Calculated properties

DFT-HSE06 gives substitutional Fe on the Al site (Fe_Al) in sapphire (aluminium oxide) (charge -1, spin 2, about C1 symmetry, nucleus: Al with 6 O at 1.82 to 1.99 Å, 3.16 Å from the atom with the most spin) (remark: the isotropic part lacks core polarization) a smallest-magnitude principal value of the ²⁷Al hyperfine tensor of 0.81 MHz, a principal ²⁷Al hyperfine coupling of second-largest magnitude of 1.00 MHz and a principal ²⁷Al hyperfine coupling of largest magnitude of 2.87 MHz. DFT-HSE06 predicts that a complex of an Al monovacancy and substitutional C on the N site (V_Al–C_N) in wurtzite aluminium nitride (P63mc) (charge -1, spin 1/2, about Cs symmetry, nucleus: Al with 3 N at 1.87 to 1.92 Å and 1 C at 1.94 Å, 3.12 Å from the atom with the most spin) (remark: this charge is never the stable one; the isotropic part lacks core polarization) has a smallest-magnitude principal value of the ²⁷Al hyperfine tensor of 2.68 MHz, a principal ²⁷Al hyperfine coupling of second-largest magnitude of 3.84 MHz and a principal ²⁷Al hyperfine coupling of largest magnitude of 4.38 MHz. DFT-HSE06 gives substitutional Al on the Hf site (Al_Hf) in monoclinic hafnium dioxide (charge 0, spin 1/2, about C1 symmetry, nucleus: Al with 6 O at 1.85 to 2.10 Å, part of the defect, 2.1 Å from the atom with the most spin) (remark: a lower, rearranged state exists; the isotropic part lacks core polarization) a smallest-magnitude principal value of the ²⁷Al hyperfine tensor of -13.3 MHz, a principal ²⁷Al hyperfine coupling of second-largest magnitude of -15.8 MHz and a principal ²⁷Al hyperfine coupling of largest magnitude of -15.9 MHz.